DFT results

1. Sn5MgO6 (#99), under biaxial strain of +1.6% in the (001) plane: PET-OMat-S+D3(BJ) (machine-learned potential) volume 17 Å³/atom
2. rutile MgF2 (P42/mnm), at 5 GPa: GLLB-SC calculated smallest direct gap 13.06 eV; vs lab value: MgF2 (P42/mnm) at ambient pressure: band gap = 12.0 eV
3. NaCrMoS4 (#10): PET-OMat-S (machine-learned potential) shear modulus (Hill average) 18.63 GPa, Young's modulus (Hill average) 47.50 GPa, Poisson's ratio (Hill average) 0.275, longitudinal speed of sound in a polycrystal 4.140 km/s, transverse speed of sound in a polycrystal 2.306 km/s, elastic Debye temperature 280.4 K
4. Na2BiSbO6 (#146), under biaxial strain of -1% in the (0001) plane: HSE06@PBE calculated smallest direct gap 3.125 eV
5. FeNi3B4 (#6): GGA-PBEsol lattice constant a 3.905 Å, lattice constant b 2.965 Å, lattice constant c 5.661 Å, density 7.337 g/cm³, mean distance to the nearest neighbour 1.935 Å, β of the conventional cell 108.1 °
6. PbGeTi2O6 (#107), under biaxial strain of -3% in the (001) plane: HSE03 calculated smallest direct gap 3.600 eV
7. ordered Sc0.5In0.5N (#166), uniaxial strain ∥ [0001]: +3%: GGA-PBE lattice constant a 3.265 Å, lattice constant c 16.22 Å, density 6.245 g/cm³, mean distance to the nearest neighbour 2.299 Å, shortest distance from In to its first shell of neighbours 2.364 Å, longest distance from In to its first shell of neighbours 2.364 Å
8. WTi3 (#10): GGA-PBEsol volume 16 Å³/atom